DFT results

θ-Al2O3 (C2/m), vacancy of Al, on the Al site with 4 O neighbours at a mean 1.77 Å, net spin 1 μB at charge -2 and 0 μB at charge -3; HISS (remark: an unsure charge correction; from an extrapolated curve; such barriers missed their lab check, and real ones can be far lower); classical capture barrier from the configuration-coordinate curves (hole capture at charge -3): 0.39 eV
an O vacancy near the interface of Hf0.5Zr0.5O2/SiO2 on Si(001), 2.2 Å into the amorphous SiO2 from interface 4, the lower (001) face of Si against SiO2, at a site bonded to 2 Si, Fermi level at the VBM of Si, against O2 molecules; HSE06 (remark: one site in one model; a nearby site is lower; a lower state of another sort isn't counted; not checked against measurements); formation energy (charge +2): 6.19 eV
cubic yttrium oxide (No. 206), Si–Ge complex (Si_Y–Ge_Y), charge +2, on the Y site with 6 O at 2.25 to 2.33 Å, atom: Ge with 4 O at 1.78 to 1.82 Å, part of the defect; r2SCAN ΔSCF (remark: such values missed their lab check); core-level Ge 2p binding-energy shift (relative to Ge on Y's site at charge +1): 0.07 eV; initial-state part of the Ge 2p shift (relative to Ge on Y's site at charge +1): 0.04 eV; final-state (screening) part of the Ge 2p shift (relative to Ge on Y's site at charge +1): 0.03 eV
ring-opening of surface-bound cyclo[CCCHCHCH] into CHCHCCCH* on the cobalt/silicon-terminated (110) facet of CoSi2; optB88-vdW//rev-vdW-DF2 (remark: the same calculation in rev-vdW-DF2 missed its lab check; the surface itself rearranges; the barrier may be far too high, as the path may not begin at the reactant's lowest pose); activation barrier from the adsorbed reactant: 2.11 eV
In-Ga-O in the amorphous phase (In:Ga at. ratio 1:5), Ga atom (bonded to 4 O at 1.82 to 1.87 Å), defect-free, melt-quenched sample 7; r2SCAN (remark: such values missed their lab check; a learned potential made the glass); quadrupole coupling C_Q of ⁷¹Ga: -14.7 MHz; field-gradient asymmetry η: 0.80
hydroxylated α-cristobalite SiO2(101) with 4.9 single silanols per nm², reaction O-Sb(NMe2)2* + H2O → O-Sb(NMe2)(OH)* + HNMe2 (co-reactant's ligand exchange; following O-H* + Sb(NMe2)3 → O-Sb(NMe2)2* + HNMe2; the grafted Sb is bonded to one O of the surface), periodic surface cell, 1.63 nm²; r2SCAN+rVV10 (remark: the saddle covers only a later part of the step); lower bound on the transition state's imaginary frequency: 146 cm-1
6-layer WS2 with stacking sequence AbA-BcB-AbA-BcB-CaC-AbA, atomic planes listed from the bottom, A/B/C for anions and a/b/c for cations; rev-vdW-DF2 (remark: not checked against measurements); lattice constant (fixed at the lone layer's): 3.170 Å; electrostatic potential step (vacuum above minus below): -183.1 mV; out-of-plane 2D polarization (positive upward): -1.621 pC/m
non-crystalline In–Ga–Zn oxide with [In]:[Ga]:[Zn] = 1:4:1, Ga atom (bonded to 4 O; 3.80 Å from the defect) at an O vacancy (charge 0; the missing O was bonded to 3 Ga; nearest metals Ga at 1.5 Å, Ga at 1.7 Å, Ga at 2.5 Å, Ga at 3.3 Å and Ga at 3.5 Å); LAK on r2SCAN geometries (remark: such values missed their lab check; a learned potential made the glass); quadrupole coupling C_Q of ⁷¹Ga: -13.8 MHz
reaction of B(CH3)(OCH3)2 with CH3OH to form B(OCH3)3 and CH4 in the gas phase; PBE0-D3(BJ)//ωB97X-D3(BJ); reaction enthalpy at 298 K: -119.0 kJ/mol
zinc-blende GaP (F-43m), interstitial Pd; HSE06 (remark: a lower state may be missing; less sure for a partly filled d or f shell; a charge may not be stable; this method missed its lab check); transition level above valence band (+1/0): 0.10 eV; transition level below conduction band (+1/0): 2.16 eV
non-crystalline In–Ga–Zn oxide with [In]:[Ga]:[Zn] = 5:1:6, O atom (bonded to 1 Ga and 2 Zn; 3.37 Å from the defect) at an O vacancy (charge +2; the missing O was bonded to 1 In and 3 Zn; nearest metals Zn at 2.2 Å, In at 2.3 Å, Zn at 2.3 Å, Zn at 2.9 Å and Zn at 3.7 Å); HSE06 on r2SCAN geometries (remark: such values missed their lab check; a learned potential made the glass; includes a lasting rearrangement of the glass); quadrupole coupling C_Q of ¹⁷O: 5.17 MHz
transfer of one hydrogen atom from H2O2* to the surface, leaving OOH*, on Mo(110) initially covered with 2.3 EtCp groups/nm², cell cross-section 1.75 nm^2; optB88-vdW//rev-vdW-DF2 (remark: the same calculation in rev-vdW-DF2 missed its lab check on clean surfaces' barriers; an adsorbed state may be short-lived; only an estimate, as no saddle converged; the top lies below the separated reactants or products); activation barrier from the adsorbed reactant: -0.01 eV
shorted metal-ferroelectric-metal structure of Pca2_1 ZrO2(001) with W(110) as top and bottom electrodes, 8 cation planes thick, bcc W strained to fit the film, abrupt single-domain model, polarization counted from cubic fluorite, with 1/2 O added for each outermost cation at its top interface, polarized toward the top interface, planes counted from the interface that the polarization points away from; r2SCAN+rVV10 (remark: not checked against measurements); out-of-plane polar cation-anion offset in cation plane 8: 0.25 Å
InGaZnO4 (amorphous, surface OH: 6.9 nm⁻²), band of the antisymmetric C-H stretch of CH3 bonded to C (4 modes per cell) at the reacting site before the step O-H* + O-SiH2(NEt2)* → (O)2SiH2* + HNEt2 (earlier: SiH2(NEt2)2 binds at O-H and loses NEt2 as HNEt2), supercell cross-section 1.2 nm²; r2SCAN+rVV10 (remark: not checked against measurements; one small patch, and a learned potential made the glass); infrared intensity (per cell, field normal to the surface): 40 km/mol
Mn migration along the fcc Cu Σ11 (332)[1-10] symmetric tilt GB; PBEsol (remark: the same calculation in r2SCAN missed its lab check); energy of the substitutional Mn above the most stable state of Mn there: 0.00 eV; energy of the pair of substitutional Mn and a vacancy on Cu sites above the most stable state of Mn there: 0.39 eV; energy of the Mn interstitial or interstitialcy above the most stable state of Mn there: 0.80 eV
Ge at the (11-24)[1-100] symmetric tilt grain boundary of hcp Ru, site of lowest segregation energy, one solute atom per 0.65 nm²; r2SCAN; shortest Ge-Ru distance from the solute: 2.36 Å; Bader charge of the Ge solute: 0.20 e; Voronoi volume of the Ge solute: 14.2 Å³